When the Y-Mg-Tl compound Y$_3$MgTl$_2$ (space group P$\bar{3}$m1, No. 164) is calculated with DFT-PBEsol, the ρ is 7.478 g cm⁻³, the mean nearest-neighbour (NN) spacing is 3.151 Å, the a is 5.250 Å, the unit-cell parameter c is 6.510 Å, the average distance from Tl to its 8 nearest neighbors is 3.218 Å and the average distance from Mg to its 8 nearest neighbors is 3.279 Å.
We ran DFT-PBEsol on WMoIrAg (space group Pmm2) and found that its ρ is 15.96 g cm⁻³, its mean nearest-neighbour (NN) spacing is 2.747 Å, its a is 2.750 Å, its cell parameter along the b axis is 4.462 Å, its unit-cell parameter c is 4.915 Å and its average Ag-site bond length (12 nearest neighbors) is 2.776 Å.